First-principles data

| compound | symmetry | system | theory | remark | result |
|---|---|---|---|---|---|
| GaAl3P4 | P-43m | Ag on Ga's site, an ordered alloy | r²SCAN with HSE06 band edges + a polaron self-interaction correction | less sure for a partly filled d or f shell; may be too deep | E(1-/2-) - E_VBM 1.38 eV; E_CBM - E(1-/2-) 0.92 eV |
| ordered inverse spinel Zn2SnO4 | P4122 | Na_Zn defect, 4a site, CN = 6 (O), d_avg = 2.12 Å | r²SCAN with HSE06 band edges + a polaron self-interaction correction | may be too deep; the host's gap may be too narrow; this method missed its lab check | E(0/1-) - E_VBM 0.86 eV; E_CBM - E(0/1-) 2.41 eV |
| one extra Co atom in phosphosilicate glass whose P:Si atomic ratio is 1:8 | - | ensemble mean over amorphous models, lowest-energy site in each | HSE06 on r²SCAN geometries | not checked against measurements; the glass is a bond-switching model; charge or spin leaves the guest in some cells; an electronic state is unsure; inside a band | E(3+/2+) - E_VBM -0.98 eV |
| luzonite-type Ga0.75Al0.25As | - | Pt_i defect, chemically ordered alloy | G0W0 from r²SCAN + r²SCAN relaxation energies | a lower state may be missing; spin-orbit coupling matters here, and is left out; less sure for a partly filled d or f shell; not converged with the cell's size; not checked against measurements | E(1+/0) - E_VBM 0.28 eV |
| In_ad on free-standing monolayer PdSe2 (pentagonal) | - | - | r²SCAN+rVV10 | such values missed their lab check | E(1+/0) - E_VBM 0.80 eV; E_CBM - E(1+/0) 0.81 eV; (+1/0) charge transition level relative to the vacuum level -4.81 eV; E(0/1-) - E_VBM 1.39 eV; E_CBM - E(0/1-) 0.22 eV; (0/-1) charge transition level relative to the vacuum level -4.22 eV |
| monoclinic HfO2 | - | Si_Hf-Nb_Hf complex, M_tot = 1 μ_B at q = 0, M_tot = 2 μ_B at q = -1, metastable state at q = 0 | HISS | this method missed its lab check | E(0/1-) - E_VBM 4.85 eV; E_CBM - E(0/1-) 1.72 eV |
| wurtzite GaN | P63mc | Be on Ga's site next to Ca on Ga's site, in its lowest form at each charge | DFT-r2SCAN | not checked against measurements | E(0/1-) - E_VBM 0.08 eV; dε(0/-1)/dP, referenced to the VBM -5 meV/GPa; pressure coefficient of the (0/-1) transition level relative to the conduction band, as depth below the CBM 41 meV/GPa |
| amorphous indium gallium oxide (In:Ga = 1:5 in atomic ratio) with interstitial oxygen | - | where, in charge state 0, a peroxide bond joins an O lying 2.00 and 2.02 Å from two Ga atoms to an O lying 1.86 Å from Ga and 2.52 Å from In | DFT-r2SCAN | a learned potential made the glass; not checked against measurements, and a related check on crystals missed; a single hole may be bound too weakly; one site in one model; includes a lasting rearrangement of the glass | E(1-/2-) - E_VBM 0.63 eV |
| C-type Y2O3 | - | O_i defect, net spin moment: 1 μB for charge +1, 0 μB for charge 0 | DFT-r2SCAN | this method missed its lab check | E(1+/0) - E_VBM 0.09 eV; E_CBM - E(1+/0) 4.59 eV |
| rutile SnO2 | - | N_O defect, net spin moment: 2 μB for charge +3, 1 μB for charge +2 | DD-r²SCAN | it has rearranged away from the named sites; one charge is never the lowest (negative U) | E(3+/2+) - E_VBM 1.30 eV; E_CBM - E(3+/2+) 2.69 eV |
| Ge4SeS3 | P-1 | Nb on Ge's site, an ordered alloy, on the 2i site with 3 S neighbours at a mean 2.44 Å | DFT-HSE06 | less sure for a partly filled d or f shell; a charge may not be stable | E(2+/1+) - E_VBM 0.05 eV; E_CBM - E(2+/1+) 1.59 eV; E(1-/2-) - E_VBM 1.59 eV; E_CBM - E(1-/2-) 0.05 eV |
| HfSiO4 | I41/amd | interstitial Ar | DFT-HSE06 | the carriers may be the host's own; a lower state may be missing; the host's gap may be too narrow; this method missed its lab check | E(0/2-) - E_VBM 5.95 eV; E_CBM - E(0/2-) 1.29 eV |
| monoclinic ZrO2 | - | Nb_Zr-Mg_Zr complex, lowest-energy structure taken separately for each charge | DFT-r2SCAN | the pair may not be bound; not checked against measurements | E(2-/3-) - E_VBM 4.10 eV; dε(-2/-3)/dP, referenced to the VBM 31 meV/GPa; pressure coefficient of the (-2/-3) transition level relative to the conduction band, as depth below the CBM -31 meV/GPa |
| alpha-BeO | - | v_Be-Li_Be complex, lowest-energy structure taken separately for each charge | DD-r²SCAN | not checked against measurements | E(0/1-) - E_VBM 2.71 eV; dε(0/-1)/dP, referenced to the VBM 0 meV/GPa; pressure coefficient of the (0/-1) transition level relative to the conduction band, as depth below the CBM 51 meV/GPa |
| V atom occupying the Zr lattice site in an unsupported 1T-ZrSe2 monolayer | - | - | r²SCAN+rVV10 + spin-orbit coupling | depends on the cell's size; such values missed their lab check | E(2+/0) - E_VBM -0.60 eV; E_CBM - E(2+/0) 1.29 eV; (+2/0) charge transition level relative to the vacuum level -6.43 eV |
| cubic Sc2O3 | - | Pd_Sc defect, 8a site, CN = 6 (O), d_avg = 2.12 Å | G0W0 from r²SCAN + r²SCAN relaxation energies | less sure for a partly filled d or f shell; a charge may not be stable; the host's gap may be too narrow; not converged with the cell's size; not checked against measurements | E(2-/3-) - E_VBM 4.67 eV |
| InAl3As4 | P-43m | Hf on In's site, an ordered alloy | DFT-HSE06 | spin-orbit coupling matters here, and is left out; less sure for a partly filled d or f shell; this method missed its lab check | E(1+/0) - E_VBM 1.68 eV; E_CBM - E(1+/0) 0.47 eV |
| interstitial Ti in organosilicate glass (SiCOH) with a CH3/Si ratio of 2/3 | - | ensemble mean over amorphous models, lowest-energy site in each | r²SCAN+rVV10 on r²SCAN geometries | not checked against measurements; the glass is a bond-switching model | E(2+/1+) - E_VBM 2.63 eV; E(1+/0) - E_VBM 3.91 eV |
| monoclinic Ga2O3 | - | Mg_Ga-Ca_Ga complex, lowest-energy structure taken separately for each charge | DFT-HSE06 | the pair may not be bound; its two charges lie on unlike sites or axes; not checked against measurements | E(0/1-) - E_VBM 1.04 eV; dε(0/-1)/dP, referenced to the VBM 4 meV/GPa; pressure coefficient of the (0/-1) transition level relative to the conduction band, as depth below the CBM 43 meV/GPa |
| sinoite (Si2N2O) | - | B_Si defect, net spin moment: 2 μB for charge +1, 1 μB for charge 0 | DFT-HSE06 | - | E(1+/0) - E_VBM 0.26 eV; E_CBM - E(1+/0) 6.34 eV |
| one additional Ni atom in a low-density amorphous SiO2 network | - | ensemble mean over amorphous models, lowest-energy site in each | PBEsol on r²SCAN geometries | not checked against measurements; the glass is a bond-switching model | E(2+/1+) - E_VBM 0.55 eV; E(1+/0) - E_VBM 2.95 eV; E(0/1-) - E_VBM 4.74 eV |
| zircon (ZrSiO4) | - | Ti_i defect | r²SCAN with HSE06 band edges | a lower state may be missing; less sure for a partly filled d or f shell; the carriers may be the host's own; a charge may not be stable; the host's gap may be too narrow | E(0/1-) - E_VBM 5.90 eV; E_CBM - E(0/1-) 0.55 eV; E(1-/2-) - E_VBM 6.13 eV; E_CBM - E(1-/2-) 0.32 eV |
| MgZnSe2 | P-4m2 | Pt on Mg's site, an ordered alloy | G0W0 from r²SCAN + r²SCAN+rVV10 relaxation energies | spin-orbit coupling matters here, and is left out; less sure for a partly filled d or f shell; the host's gap may be too narrow; not converged with the cell's size; not checked against measurements | E(1-/2-) - E_VBM 2.99 eV |
| α-quartz SiO2 | P3221 | O_i-S_O complex, lowest-energy structure taken separately for each charge | DFT-HSE06 | not checked against measurements | E(1+/0) - E_VBM 2.36 eV; dε(+1/0)/dP, referenced to the VBM 33 meV/GPa; pressure coefficient of the (+1/0) transition level relative to the conduction band, as depth below the CBM 72 meV/GPa |
| β-Si3N4 | P63/m | Mg on Si's site next to Mg on Si's site, in its lowest form at each charge | DFT-HSE06 | the pair may not be bound; not checked against measurements | E(2-/3-) - E_VBM 2.35 eV; dε(-2/-3)/dP, referenced to the VBM 29 meV/GPa; pressure coefficient of the (-2/-3) transition level relative to the conduction band, as depth below the CBM -16 meV/GPa |
| A-type La2O3 | - | Ba_La defect | DD-RSH-CAM | r2SCAN misplaces the host's 4f levels; the host's gap may be too wide; this method missed its lab check | E(1+/1-) - E_VBM 1.87 eV; E_CBM - E(1+/1-) 4.36 eV |
| Ni atom dissolved interstitially in amorphous HfSiO4 | - | ensemble mean over amorphous models, lowest-energy site in each | r²SCAN+rVV10 on r²SCAN geometries | not checked against measurements; a learned potential made the glass | E(2+/1+) - E_VBM 2.16 eV; E(1+/0) - E_VBM 3.22 eV; E(0/1-) - E_VBM 4.17 eV |
| ceria (CeO2) | Fm-3m | Sc_Ce defect, net spin moment: 3 μB for charge +2, 2 μB for charge +1 | HISS | the same atoms are lower as another defect; the host itself traps this carrier about as well; this method missed its lab check | E(2+/1+) - E_VBM 1.10 eV; E_CBM - E(2+/1+) 3.18 eV |
| InAlP2 | P-4m2 | Ge on In's site | DD-RSH-CAM | a lower state may be missing; this method missed its lab check | E(1+/0) - E_VBM 1.96 eV; E_CBM - E(1+/0) 0.41 eV |
| 4H-SiC | P63mc | substitutional vanadium impurity at the silicon site paired with a substitutional chlorine impurity at the carbon site, lowest-energy structure taken separately for each charge | DD-r²SCAN | the spin is unsure; not checked against measurements | E(2+/1+) - E_VBM 2.29 eV; dε(+2/+1)/dP, referenced to the VBM 9 meV/GPa; pressure coefficient of the (+2/+1) transition level relative to the conduction band, as depth below the CBM -6 meV/GPa |
| interstitial Sn solute atom in amorphous Si:H with c_H = 10 at.% | - | ensemble mean over amorphous models, lowest-energy site in each | DFT-r2SCAN | not checked against measurements; a learned potential made the glass; a charge between them is left out, as it didn't stay on the guest | E(2+/0) - E_VBM 0.25 eV |
| W on Hf's site beside a vacancy of S in free-standing monolayer 1T-HfS2 | - | - | rev-vdW-DF2 | an unsure charge correction; such values missed their lab check | E(1-/2-) - E_VBM 1.75 eV; E_CBM - E(1-/2-) -0.53 eV; (-1/-2) charge transition level relative to the vacuum level -4.77 eV |